With optB86b-vdW, we obtain for a 5-layer stack of BN in Ab Bc Ca Ac Cb stacking (site letters run upward through the stack, cations lowercase and anions uppercase) (remark: not checked against measurements) a valence band maximum relative to the vacuum above of -5.575 eV and a conduction band minimum relative to the vacuum above of -1.605 eV.
Calculations on a 5-layer stack of MoS2 in AbA CaC BcB CaC AcA stacking (sites lettered from the bottom, anions in capitals) with r2SCAN+rVV10 (remark: not checked against measurements) yield a valence band maximum relative to the vacuum above (at Γ) of -5.531 eV, a share of the valence band maximum on layer 1 from the bottom of 10 %, a share of the valence band maximum on layer 2 from the bottom of 32 %, a share of the valence band maximum on layer 3 from the bottom of 32 %, a share of the valence band maximum on layer 4 from the bottom of 21 % and a share of the valence band maximum on layer 5 from the bottom of 4 %.
Calculations on an 8-layer stack of H-MoTe2 in AbA BcB CaC AbA BcB CaC AbA BcB stacking (site letters run upward through the stack, cations lowercase and anions uppercase) with rev-vdW-DF2 with spin-orbit coupling (remark: not checked against measurements) yield a valence band maximum relative to the vacuum above (at K) of -4.956 eV, a share of the valence band maximum on layer 1 from the bottom of 0.00 %, a share of the valence band maximum on layer 2 from the bottom of 0.00 %, a share of the valence band maximum on layer 3 from the bottom of 0.00 %, a share of the valence band maximum on layer 4 from the bottom of 0.00 % and a share of the valence band maximum on layer 5 from the bottom of 0.00 %.
Calculations on a 5-layer stack of WSe2 in AbA BcB CbC BaB AbA stacking (site letters run upward through the stack, cations lowercase and anions uppercase) with r2SCAN+rVV10 (remark: not checked against measurements) yield a valence band maximum relative to the vacuum above (at Γ) of -5.098 eV, a share of the valence band maximum on layer 1 from the bottom of 2 %, a share of the valence band maximum on layer 2 from the bottom of 15 %, a share of the valence band maximum on layer 3 from the bottom of 34 %, a share of the valence band maximum on layer 4 from the bottom of 38 % and a share of the valence band maximum on layer 5 from the bottom of 10 %.
Calculations on a 3-layer stack of InSe in AbbA CaaC AccA stacking (sites lettered from the bottom, anions in capitals) with rev-vdW-DF2 with spin-orbit coupling (remark: not checked against measurements) yield a valence band maximum relative to the vacuum above (at 0.15 of the way from Γ to K) of -5.685 eV, a share of the valence band maximum on layer 1 from the bottom of 29 %, a share of the valence band maximum on layer 2 from the bottom of 47 %, a share of the valence band maximum on layer 3 from the bottom of 24 %, a conduction band minimum relative to the vacuum above (at Γ) of -4.967 eV and a share of the conduction band minimum on layer 1 from the bottom of 34 %.
Calculations on an antiparallel bilayer of WS2 in AbA CbC stacking (site letters run upward through the stack, cations lowercase and anions uppercase) with rev-vdW-DF2 with spin-orbit coupling (remark: not checked against measurements) yield a valence band maximum relative to the vacuum above (at Γ) of -5.582 eV, a share of the valence band maximum on layer 1 from the bottom of 50 %, a share of the valence band maximum on layer 2 from the bottom of 50 %, a conduction band minimum relative to the vacuum above (at 0.53 of the way from Γ to K) of -4.182 eV, a share of the conduction band minimum on layer 1 from the bottom of 50 % and a share of the conduction band minimum on layer 2 from the bottom of 50 %.
With rev-vdW-DF2 with spin-orbit coupling, we obtain for an AbA BaC-stacked antiparallel heterobilayer of SnS$_2$ on H-MoTe$_2$ (stacking listed bottom to top, anions in uppercase, layers strained to a common in-plane lattice constant) (remark: not checked against measurements; rough, as the gap is nearly or fully closed) a valence band maximum relative to the vacuum above (at K) of -5.361 eV, a share of the valence band maximum on layer 1 from the bottom of 100 %, a share of the valence band maximum on layer 2 from the bottom of 0.00 %, a conduction band minimum relative to the vacuum above (at M) of -5.340 eV, a share of the conduction band minimum on layer 1 from the bottom of 10 % and a share of the conduction band minimum on layer 2 from the bottom of 90 %.
Calculations on a MoSe$_2$ bilayer capped with a WSe$_2$ monolayer and stacked AbA CaC AcA from bottom to top (stacking listed bottom to top, anions in uppercase, layers strained to a common in-plane lattice constant) with LDA (remark: not checked against measurements) yield a valence band maximum relative to the vacuum above of -5.156 eV and a conduction band minimum relative to the vacuum above of -4.194 eV.